First-principles data

[rev-vdW-DF2] atomic F on the N-terminated ε-TaN(10-11) surface, the most weakly bound atom of an adsorbed layer of 9.5 F atoms/nm² (8 per cell), with the others left on the surface, most stable site: height of the fluorine atom over the uppermost atoms of the pristine surface = 0.41 Å, nearest-neighbor F–Ta distance = 2.12 Å, nearest-neighbor F–N distance = 2.46 Å, distance from the F atom to its nearest F neighbor = 2.47 Å, distance from F to its nearest F neighbor in the adlayer = 2.47 Å, Bader effective charge of F = -0.71 e
[rev-vdW-DF2] interstitial F in the subsurface of Si-terminated NiSi2(111), the most weakly bound atom of an adsorbed layer of 9.8 F atoms/nm² (5 per cell), with the others left on the surface, most stable site up to 2.58 Å deep: height of the fluorine atom over the uppermost atoms of the pristine surface = -0.45 Å, nearest-neighbor F–Si distance = 1.70 Å, nearest-neighbor F–Ni distance = 2.13 Å, distance from F to its nearest F neighbor in the adlayer = 2.56 Å, Bader effective charge of F = -0.87 e
[rev-vdW-DF2] saddle point for F migration into the Co/Si-terminated (110) surface of CoSi2, the most weakly bound atom of an adsorbed layer of 9.9 F atoms/nm² (8 per cell), with the others left on the surface, between its most stable site up to 2.15 Å deep and that 2.15 to 4.3 Å deep (remark: the layer reconstructs the surface, and other reconstructions may be lower): height of the fluorine atom over the uppermost atoms of the pristine surface = -2.24 Å, nearest-neighbor F–Si distance = 1.79 Å, nearest-neighbor F–Co distance = 1.97 Å, distance from F to its nearest F neighbor in the adlayer = 4.74 Å, Bader effective charge of F = -0.90 e
[rev-vdW-DF2] Co/Si-terminated CoSi(100) with F in a subsurface interstitial position, the most weakly bound atom of an adsorbed layer of 5.1 F atoms/nm² (4 per cell), with the others left on the surface, most stable site up to 2.15 Å deep: height of the fluorine atom over the uppermost atoms of the pristine surface = -1.17 Å, nearest-neighbor F–Si distance = 1.83 Å, nearest-neighbor F–Co distance = 1.94 Å, distance from F to its nearest F neighbor in the adlayer = 4.00 Å, Bader effective charge of F = -0.86 e
[rev-vdW-DF2] Si/Ti-terminated TiSi(210) with F in a subsurface interstitial position, axes b < c < a, 1.0 F atoms/nm², most stable site up to 2.15 Å deep (remark: a host atom moved far off its site): height of the fluorine atom over the uppermost atoms of the pristine surface = -1.26 Å, nearest-neighbor F–Ti distance = 1.99 Å, nearest-neighbor F–Si distance = 2.14 Å, Bader effective charge of F = -0.88 e